a-InGaZnO4 model prepared by cooling at 3 K/ps, In atom (bonded to 5 O; 3.63 Å from the defect) at an O vacancy holding one H (charge -1; as H on metal; the missing O was bonded to 1 In and 2 Ga; nearest metals Ga at 1.6 Å, In at 1.6 Å, Ga at 2.2 Å, In at 3.1 Å and Ga at 3.6 Å)
functional: HSE06 on r2SCAN geometries
remark: such values missed their lab check, which had only other elements; a learned potential made the glass; metals trap two of the electrons, and in HSE06 such forms are almost never as stable as charge +1; the sign means little, as η is near 1
quadrupole coupling C_Q of ¹¹⁵In: -267 MHz